First-principles data

Compound & Space group & Case & Functional & Remark & Result & measured \\
\hline
BiMnBaF & No. 129 & - & r2SCAN+rVV10 & - & distance to the convex hull 0.0 meV atom⁻¹; E$_{coh}$ 4.26 eV/atom; density 6.96 g/cm3; SOC-corrected formation energy -1.959 eV/atom & - \\
Cd$_2$HgMgS$_4$ & No. 121 & self-trapped hole (STH) & r2SCAN+rVV10 & no self-trapped carrier was found & trapping energy E$_{trap}$ 0.00 eV & - \\
3C-SiC & - & vacant C site, in the growth that favours it most & r2SCAN with HSE06 band edges & - & ΔH$_f$ (E$_F$ = E$_{VBM}$ + E$_g$/2) 2.82 eV & - \\
NbTi$_5$O$_{12}$ & No. 12 & (010) surface plane, outermost layer 3 O, subsurface Ti$_5$NbO$_6$ & DFT (r2SCAN) & - & surface energy 0.60 J m-2 & - \\
Nb$_2$O$_5$ & No. 1 & H at an interstitial site, in the growth that favours it most & r2SCAN with HSE06 band edges & - & formation energy (charge +1, Fermi level at VBM) -2.64 eV; formation energy (charge 0, Fermi level at VBM) 0.40 eV & - \\
Ruddlesden–Popper Ti$_2$Nd$_2$O$_5$S$_2$ & - & F-for-S substitution & r2SCAN with HSE06 band edges & 4f levels left out & (+1/0) thermodynamic transition level below the conduction band edge 0.00 eV & - \\
α-GeSe & - & Nd-for-Ge substitution, in the growth that favours it most & r2SCAN+rVV10 with HSE06 band edges & - & ΔH$_f$ (E$_F$ = E$_{VBM}$ + E$_g$/2) 1.03 eV & - \\
cubic SrSi$_2$ & - & (110) surface plane, outermost layer 2 Si, subsurface SrSi$_2$ & DFT (r2SCAN) & - & outward displacement of the outermost Si atoms relative to the slab centre -0.14 Å & - \\
C$_{12}$H$_{10}$O$_2$PbS$_2$ & No. 14 & (102) surface plane, outermost layer half a plane of H, subsurface half a plane of H, half a plane of HC, half a plane of C, half a plane of CS, half a plane of C, half a plane of C, half a plane of O, half a plane of PbH$_2$C$_2$, half a plane of O, half a plane of C, half a plane of C, half a plane of CS, half a plane of C, half a plane of HC, half a plane of H, half a plane of H and H & r2SCAN+rVV10 & - & surface energy 0.25 J m-2 & - \\
Ga2S3 & R-3m & - & r2SCAN+rVV10 & - & theoretical band gap E$_g$ 0.51 eV & Ga2S3 (Cc): band gap 2.8 eV \\
AlAuLa & No. 62 & (101) surface plane, outermost layer La, subsurface LaAu & DFT (r2SCAN) & - & outward displacement of the outermost La atoms relative to the slab centre -0.11 Å & - \\
SnZnSm & No. 194 & (0001) surface plane, outermost layer Sm, subsurface Zn and, on the other side, outermost layer Zn, subsurface Sn & DFT (r2SCAN) & - & mean surface energy γ 1.36 J m-2; mean tensile surface stress averaged over in-plane directions -0.2 N/m & - \\
barite-type BaSeO$_4$ & - & (100) surface plane, outermost layer O, subsurface Ba, from the bulk band edges & DFT (r2SCAN) & - & valence band maximum below the vacuum level 6.24 eV & - \\
ZrCrCuS$_4$ & No. 74 & (110) surface plane, outermost layer half a plane of Cu, subsurface S, from the bulk band edges & hybrid DFT (HSE06) & - & electron affinity 4.97 eV & - \\
Al$_2$SrBa$_2$P$_4$ & No. 12 & Vac$_{Ba}$ migration, ion charge: 2, path: the easiest & HSE06 on a learned potential's paths & - & migration energy barrier 0.74 eV & - \\
Al$_2$KBr$_7$ & No. 14 & (10$\bar{1}$) surface plane, outermost layer half a plane of Br, subsurface Br, half a plane of Br and AlBr & r2SCAN+rVV10 & - & occupied surface-state level above the bulk VBM 0.22 eV; isotropic surface stress f (tensile positive) 0.2 N/m & - \\